amorphous InGaZnO4 (cooled at 270 K/ps), O atom (bonded to 1 In, 2 Ga and 1 Zn; 3.82 Å from the defect) at interstitial H (charge -1; as H on metal; nearest metals Zn at 1.7 Å, In at 1.8 Å, Ga at 2.5 Å, Zn at 3.3 Å and Zn at 3.3 Å) by r²SCAN (remark: such values missed their lab check; a learned potential made the glass; usually not the lowest form at this charge) → C_Q(¹⁷O) 2.18 MHz, quadrupole asymmetry parameter η 0.83
a-In–Ga–Zn–O with cation ratio In:Ga:Zn = 5:1:6, O atom (bonded to 3 In and 1 Zn; 2.61 Å from the defect) at an O vacancy (charge +2; the missing O was bonded to 2 In and 2 Zn; nearest metals Zn at 2.0 Å, Zn at 2.4 Å, In at 2.4 Å, In at 2.7 Å and Zn at 3.0 Å) by LAK on r2SCAN geometries (remark: such values missed their lab check; a learned potential made the glass) → C_Q(¹⁷O) 1.70 MHz
gas-phase reaction PH2(NHtBu) → PH + tBuNH2 by transition-state theory on ωB97M-V//PBE0-D3(BJ) (remark: not checked against measurements; the products need a change of spin) → log10 of the high-pressure-limit unimolecular rate constant k∞ in s⁻¹ at 200 °C -12.2, log10 of the high-pressure-limit unimolecular rate constant k∞ in s⁻¹ at 300 °C -7.8, log10 of the high-pressure-limit unimolecular rate constant k∞ in s⁻¹ at 400 °C -4.6
a-HfO2 (6.7 OH/nm²), reaction HfCl4 → HfCl3* + Cl* at a full inhibitor layer of bis(dimethylamino)dimethylsilane (bound by SiMe2(NMe2)2 + H* → SiC4H12N* + C2H7N; 1.7 per nm²), less one molecule per cell,, 1.19 nm² supercell, gas pressure 10 Pa by transition-state theory on optB88-vdW//r2SCAN+rVV10 (remark: not checked against measurements; one patch of a glass that a learned potential made; with estimated vibrations) → log10(k/s⁻¹) from the adsorbed state at 250 °C 8.2
an O vacancy with added H near the interface of amorphous HfO2 on amorphous InGaZnO4, 0.0 Å into the amorphous HfO2 from interface 1 by HSE06 (remark: one site in one model; the passivant doesn't stay bonded at the defect; its depth differs with its charge) → total spin magnetic moment (q = +3) 0.00 μB, shortest bond distance from the H atom, to a neighbouring O, charge state +3 0.994 Å, IAO-based partial atomic charge on H at total charge +3 0.36 e
Ge, Co_Ge center, spin magnetic moments of 1 and 2 μB in charge states 0 and -1, respectively by HSE06 (remark: may be a broken-symmetry spin state; depends on the cell's size; from an extrapolated curve; such barriers missed their lab check, and real ones can be far lower) → classical barrier for electron capture at charge state 0 (configuration-coordinate diagram) 2.32 eV, classical h⁺ capture barrier (CCD curve crossing, q_initial = -1) 0.20 eV
amorphous Ga2O3, O atom (bonded to 3 Ga; 3.57 Å from the defect) at interstitial H (charge -1; as H on metal; nearest metals Ga at 1.5 Å, Ga at 1.9 Å, Ga at 2.9 Å, Ga at 3.2 Å and Ga at 3.3 Å) by LAK on r2SCAN geometries (remark: such values missed their lab check; a learned potential made the glass; usually not the lowest form at this charge) → C_Q(¹⁷O) 4.65 MHz
a-Al2O3 (7.2 OH/nm²), reaction WOCl4 → WOCl3* + Cl* (with one of the surface's O pulled off it and onto the W in the product's settled form), 1.11 nm² supercell, gas pressure 10 Pa by transition-state theory on HSE06-D3(BJ)//r2SCAN+rVV10 (remark: r2SCAN+rVV10 missed its lab check on sticking probabilities; a higher saddle may lie on the way; includes a surface proton's move; one patch of a glass that a learned potential made; other bonds change too; the slab has a lower form; with estimated vibrations) → log10(k/s⁻¹) from the adsorbed state at 250 °C 6.6
scission by HF(aq) with H3PO4(aq) of the Si–N bond in the Si(NH2)2(OH)-NHSiH3 cluster model of SiN_x, associative route in 1 M pre-associated etchant with 3 extra explicit solvent waters by LC-ωPBE-D3(BJ)/SMD//B3LYP-D4 (remark: this method missed its lab check) → G_rel of the product complex (25 °C, reference: infinitely separated reactants) -123.1 kJ/mol
reaction Ni(dmap)2* + O* → Ni(CH3N(CH2)CH2CH(CH3)O)(dmap)* + OH* on Ni(111), dmap: 1-dimethylamino-2-propoxide by RPBE//rev-vdW-DF2 → E_act vs. separately adsorbed reactants 1.69 eV
Co(SiH3)(CO)3 → Co(SiH3)(CO)2 + CO (gas phase) by PBE0-D3(BJ)//ωB97X-D3(BJ) (remark: not checked against measurements; the double hybrid and the other functionals disagree; a ground state's spin is unsure) → D_0 1.46 eV
ZnCl2(100) (δ polymorph), reaction Zn(NMe3)* + 2 Cl* → Zn vacancy + ZnCl2(NMe3)(g) at a top Zn atom (originally bonded to 4 Cl), cell area 1.82 nm² by rev-vdW-DF2//r2SCAN+rVV10 (remark: not checked against measurements) → etch product desorption energy 2.06 eV
bare Si0.5Ge0.5(100), with buckled dimers (p(2×2)), N atom (in C4H12NSi; bonded to 2 C and Si, and to Si of the surface) of reacted SiMe2(NMe2)2 (split into C4H12NSi (on Ge and Si) and C2H6N (on Si)), coverage 0.82 per nm² by r2SCAN ΔSCF on r2SCAN+rVV10 geometries (remark: its lab check passed, but had no case like this; one random arrangement of the alloy; other products may be lower) → N 1s BE (vs. E_vac of the adsorbate-free surface, one-point calibration to experiment) 405.15 eV
gas-phase dissociative electron attachment e⁻ + nBuOH → nPr + CH2OH⁻, parent molecule: 1-butanol by B2GP-PLYP-D3(BJ)//ωB97X-D3(BJ) (remark: not checked against measurements) → reaction threshold energy from thermochemistry at 0 K 3.84 eV
Ru(0001) with 4.0×10¹⁴ F/cm² on its terrace, etch step *RuF3 + *F → RuF4(g) (the Ru is an adatom, and takes F from the terrace), cell area 1.01 nm² by transition-state theory on RPBE//r2SCAN+rVV10 (remark: not checked against measurements; a higher saddle may lie on the way; a structure isn't fully relaxed; its electronic state is in doubt; the products lie above the transition state) → base-10 logarithm of the rate constant over the barrier, in s⁻¹, at 25 °C 2.2, base-10 logarithm of the rate constant over the barrier, in s⁻¹, at 250 °C 6.6, base-10 logarithm of the rate constant over the barrier, in s⁻¹, at 600 °C 9.0
gas-phase reaction W(NEtMe)6 + H2O → W(NEtMe)5(OH) + HNEtMe by ωB97M-V//PBE0-D3(BJ) (remark: not checked against measurements) → molar enthalpy of reaction, Δ_rH_m, at 298 K -49.4 kJ/mol, ΔG_r at 298 K and 1 bar -68 kJ/mol, ΔG_r at 500 K and 1 bar -79 kJ/mol, ΔG_r at 700 K and 1 bar -90 kJ/mol
O interstitial in an amorphous Ga-Zn mixed oxide (Ga:Zn = 1:2 by moles of metal), E_F = E_c, μ = ½E(O2), O_a–O_b peroxo species when q = 0, r(O_a–Ga) = 1.95 Å, r(O_a–Zn) = 2.07, 2.25 Å, r(O_b–Zn) = 2.07, 2.09 Å by HSE06 (relaxed in HSE06) (remark: a learned potential made the glass; not checked against measurements, and a related check on crystals missed; one site in one model) → defect formation energy E^f[X^q] for q = 0 0.79 eV, defect formation energy E^f[X^q] for q = -1 -0.61 eV, defect formation energy E^f[X^q] for q = -2 -2.24 eV
amorphous In-Ga-Zn oxide (In:Ga:Zn = 3:2:1), O atom (bonded to 3 In; 3.07 Å from the defect) at an O vacancy (charge 0; the missing O was bonded to 2 In, 1 Ga and 1 Zn; nearest metals Zn at 1.7 Å, Ga at 1.7 Å, In at 2.6 Å, In at 3.0 Å and In at 3.7 Å) by LAK on r2SCAN geometries (remark: such values missed their lab check; a learned potential made the glass) → C_Q(¹⁷O) 4.68 MHz
amorphous SiO2 with 4.1 × 10¹⁴ F atoms/cm², reaction HfCl4 → HfCl3* + Cl* (opening one of the surface's Si-O bonds), supercell area of 1.45 nm² by optB88-vdW//r2SCAN+rVV10 (remark: not checked against measurements; one patch of a glass that a learned potential made; the slab has a lower form) → final-state energy with products adsorbed, relative to reactants at infinite separation -0.73 eV
solution-phase equilibrium C7H5N2⁻ + [Zn(H2O)6]²⁺ ⇌ [Zn(C7H6N2)(OH)(H2O)2]⁺ + 3 H2O (solvent: water), ligand, in any protonation state: benzimidazole by PBE0-D3(BJ)/SMD//B3LYP-D4 with 12 explicit outer waters (remark: the same calculation in ωB97M-V/SMD missed its lab check; the method's mean absolute error on like measurements is 2.2 log units) → log K for binding at 25 °C 12.9
HfI2(ads) → HfI(ads) + I(ads) on HfSi(210) (Si termination, b < c < a setting) by harmonic transition-state theory on r2SCAN+rVV10//rev-vdW-DF2 (remark: the same calculation in rev-vdW-DF2 missed its lab check on barriers) → log10(k_f/s⁻¹) at 200 °C 0.8, log10(k_f/s⁻¹) at 300 °C 3.0, log10(k_f/s⁻¹) at 400 °C 4.5, 300 °C reverse rate constant per site at unit coverages, log10(k/s⁻¹) 13.1
amorphous In-Ga-O with In:Ga = 1:1, O atom (bonded to 1 In and 2 Ga at 1.88 to 2.17 Å), pristine, quenched model 1 by r²SCAN (remark: such values missed their lab check; a learned potential made the glass) → C_Q(¹⁷O) 4.38 MHz, quadrupole asymmetry parameter η 0.53
calcium-doped Hf0.25Zr0.75O2 in the polar Pca2_1 phase, Ca on 3.12% of cation sites with compensating V_O on 1.56% of O sites, unstressed, disorder represented by a single Zr24Hf7CaO63 quasirandom cell by r2SCAN+rVV10 (remark: not checked against measurements) → ε_∞ (mean) 4.92
CoCl2(10-14) carrying one additional CoCl2 formula unit, reaction Co* + Cl* + Hacac(g) → Co(acac)* + HCl(g) at the added Co atom (originally bonded to 4 Cl), cell area 1.49 nm² by RPBE//r2SCAN+rVV10 (remark: not checked against measurements; its electronic state is in doubt) → reaction energy ΔE for taking up the ligand -0.06 eV
Ta [Im-3m], (310) surface, unreconstructed (110) vicinal by PBEsol (remark: not checked against measurements) → surface formation energy 2.8 J m⁻² [expt.: Ta (bcc, Im-3m): mean surface energy 2.9 J/m² (value for 0 K)]
gaseous AlCl2(StBu), name: (tert-butanethiolato)dichloroaluminium by r2SCAN-D4//ωB97X-D3(BJ) (remark: not checked against measurements) → vertical IE 9.25 eV, adiabatic ionisation energy 8.75 eV, adiabatic electron affinity E_ea 1.16 eV, VDE of the anion 2.27 eV
gaseous SnH2(OH2), name: aquadihydridotin by ωB97M-V//ωB97X-D3(BJ) (remark: not checked against measurements) → vertical IE 8.24 eV, IE_ad (cation made up of loosely associated fragments) 7.10 eV, EA_vert 0.05 eV, adiabatic electron affinity for forming the anion as weakly bound fragments 1.07 eV, VDE of the anion (dissociated into weakly bound fragments) 1.55 eV
CCHCHCHCCC adsorbed on the Mo(110) surface by rev-vdW-DF2 → q_Bader(ads) -2.67 e, work function change upon adsorption at one adsorbate per 1.12 nm² -0.32 eV, largest harmonic frequency of the adsorbed species 3051 cm⁻¹
titanium silicide TiSi [Pnma], randomly located titanium vacancy defects (V_Ti), 24% of Ti sites, equivalent to 12.0 per 100 total lattice sites by PBEsol → typical d_NN(Ti–Ti) 3.08 Å, typical distance d(Ti–Si) to the closest Si atom 2.51 Å, typical d_NN(Si–Si) 2.37 Å
a-In–Ga–Zn–O with cation ratio In:Ga:Zn = 1:1:4, Ga atom (neighbours O at 1.84, 1.84 and 1.89 Å; nearest metal Zn at 2.91 Å; 1.83 Å from the defect) with the most spin in its sphere at an O vacancy (charge +1; the missing O was bonded to 2 Ga and 2 Zn; nearest metals Ga at 1.8 Å, Ga at 1.9 Å, Zn at 2.5 Å, Zn at 2.7 Å and Zn at 3.3 Å) by HSE06 on r2SCAN geometries (remark: not checked against measurements; a learned potential made the glass; it may ionize in a larger cell; this method's Ga and In couplings were 30 to 70% too small in two measured radicals; the isotropic part lacks core polarization; this form is never the stable one in HSE06) → a_iso for ⁶⁹Ga 2084 MHz, principal ⁶⁹Ga hyperfine coupling constant of smallest magnitude 2022 MHz, ⁶⁹Ga hyperfine coupling A_yy (intermediate-magnitude principal value) 2025 MHz, largest-magnitude principal component of the gallium-69 hyperfine interaction 2204 MHz
reaction HBr* → Br* + H* on Si-terminated C54-TiSi2(111) by rev-vdW-DF2 (remark: the saddle is mainly another motion than the bond's breaking) → Br-H bond length in the transition state (breaking bond) 1.53 Å, absolute value of the transition-state imaginary frequency, frozen slab 21 cm⁻¹, Bader charge on the adsorbate in the transition state (net) -0.18 e, E_ZPE(TS) − E_ZPE(IS) -0.03 eV
atomic N adsorbed on W(110), with half a layer of O in threefold hollows (2×1), adsorbate surface density 0.88 × 10¹⁸ m⁻² by rev-vdW-DF2 (remark: a bond of the surface opens) → shortest bond length between an N atom of the adsorbate and an W atom of the surface 1.96 Å